{"formula": "AuI4O12Rb", "sg": "C2, monoclinic", "xc": "r2SCAN", "volumetric mass density [g/cm³]": 5.42, "energy relative to competing phases [meV atom⁻¹]": -8, "cohesive energy [eV per atom]": 2.86}
{"formula": "O3Te", "sg": "R-3c, rhombohedral", "xc": "r2SCAN", "volumetric mass density [g/cm³]": 6.32, "energy relative to competing phases [meV atom⁻¹]": -52, "cohesive energy [eV per atom]": 3.63, "measured": "density 5.08 g/cm³ (288 to 298 K)"}